Ba2IrO6 (space group #225) by TM => heat of formation -1.69 eV per atom
MgMoAu2 (space group #123) by PET-OMAD-S (machine-learned potential) => heat of formation -0.10 eV per atom
TiV2Mo (space group #225) by PET-OMAD-S (machine-learned potential) => heat of formation -0.04 eV per atom
Li6AgAuO2 (space group #187) by LAK (remark: doubtful: it includes the strain energy of another functional's geometry) => heat of formation -1.18 eV per atom
YSc5N6 (space group #164) by BEEF-vdW => heat of formation -1.84 eV per atom
B2NP (space group P-4m2) by DFT (r2SCAN) => heat of formation -0.44 eV per atom
Pt9Cd2In (space group #164) by DFT (PBEsol) => heat of formation -0.24 eV per atom
InAl3P2Bi2 (space group #35) by DFT (PBEsol) => heat of formation -0.10 eV per atom
TiPtNi2 (space group #63) by SOGGA11 => heat of formation -0.68 eV per atom
Mg2Si3 (space group Pnnm) by optB88-vdW => heat of formation 0.25 eV per atom
NaLiCoSnO4 (space group #10) by DFT (PBEsol) => heat of formation -1.48 eV per atom
SrAs2S4 (space group P1) by MS-PBEl => heat of formation -0.69 eV per atom
ordered V2Si0.25Ge0.75 (space group #89) by DFT (PBEsol) => heat of formation -0.29 eV per atom
cubic Na3SbSe4 by PET-OMAD-S+D3(BJ) (machine-learned potential) => heat of formation -0.72 eV per atom
TaVC (space group #157) by GAM => heat of formation -0.15 eV per atom
ordered In0.5Al1.5O3 (space group #8) by DFT (r2SCAN) => heat of formation -2.87 eV per atom
Pb3S4 (space group #55) by DFT (PBEsol) => heat of formation -0.34 eV per atom
In2Al2PBi3 (space group #156) by rSCAN (remark: doubtful: it includes the strain energy of another functional's geometry) => heat of formation -0.10 eV per atom
Ba2ScTaO6 (space group #123) by LAK => heat of formation -3.54 eV per atom
FrAlS2 (space group #15) by DFT (r2SCAN) => heat of formation -1.55 eV per atom
Ni2AgIn3 (space group #65) by optB88-vdW => heat of formation -0.09 eV per atom
Y2CrN (space group #166) by SevenNet-l3i5 (machine-learned potential) => heat of formation -0.41 eV per atom
LaIr2SiAs (space group #107) by DFT (r2SCAN) => heat of formation -0.96 eV per atom
YZnAsO (space group R-3m) by DFT (r2SCAN) => heat of formation -2.06 eV per atom
AgSnGaF6 (space group P3) by hybrid DFT (HSE06) (remark: doubtful: it includes the strain energy of another functional's geometry) => heat of formation -2.20 eV per atom
K2SeSO5 (space group #1) by MACE-MPA-0 (machine-learned potential) => heat of formation -1.56 eV per atom
Y2SnSe (space group #166) by hybrid DFT (HSE06) (remark: doubtful: it includes the strain energy of another functional's geometry) => heat of formation -1.42 eV per atom
MgZrAuAg (space group F-43m) by SevenNet-0 (machine-learned potential) => heat of formation -0.36 eV per atom
Ti5MoSi2 (space group #115) by DFT (PBEsol) => heat of formation -0.52 eV per atom
NaInTe2 (space group #115) by hybrid DFT (HSE06) => heat of formation -0.70 eV per atom
Zr2PdSi2 (space group #71) by PET-OMat-S (machine-learned potential) => heat of formation -0.95 eV per atom
Pt3Ge2 (space group #63) by hybrid DFT (HSE06) => heat of formation -0.57 eV per atom